Simulation summary

Q: What does HSE06 hybrid DFT give for a Sc-for-Y substitution (Sc_Y) in Sn9Y2Sr (space group No. 123) (1 in 4)?
A: The density of states within about 0.4 eV of the Fermi energy is 0.411 states/eV per atom.

Task: estimate the HSE06+D3(BJ) result for Pd3Se4 (space group No. 166).
Answer: density of states within about 0.4 eV of the Fermi energy 0.297 states/eV per atom

Task: estimate the HSE12s result for a Fe-for-Mn substitution (Fe_Mn) in Ni4MnY2P3 (space group No. 115) (1 in 4).
Answer: density of states within about 0.4 eV of the Fermi energy 0.291 states/eV per atom, spin polarization P close to the Fermi level -3.28 %, total magnetic moment per cell 21.58 μB and highest spin moment of any atom 4.287 μB

Q: What does vdW-DF3-opt1 give for Zr12ON3 (space group P312)?
A: The density of states within about 0.4 eV of the Fermi energy is 0.806 states/eV per atom and the mixing enthalpy with respect to P-31c Zr3O and P-31c Zr3N is 0.801 meV per atom.

Q: What does r2SCAN meta-GGA give for a Ge-for-Si substitution (Ge_Si) (next to 3 Co, 4 Hf, 1 Nb and 1 Si) in CoNbHfSi2 (space group No. 12) (1 in 12)?
A: The density of states within about 0.4 eV of the Fermi energy is 0.546 states/eV per atom.

Task: estimate the DFT-LDA result for Ta4ZrC3 (space group No. 194).
Answer: density of states within about 0.4 eV of the Fermi energy 0.512 states/eV per atom

Q: What does r2SCAN meta-GGA give for Cu4NiSi2S7 (space group P1)?
A: The density of states within about 0.4 eV of the Fermi energy is 0.236 states/eV per atom, the spin polarization P close to the Fermi level is -36.26 % and the highest spin moment of any atom is 1.274 μB.

Task: estimate the HSE06 hybrid DFT result for a Hf-for-Zr substitution (Hf_Zr) (next to 1 N and 3 O) in Zr8N2O3 (space group No. 12) (1 in 16).
Answer: density of states within about 0.4 eV of the Fermi energy 0.276 states/eV per atom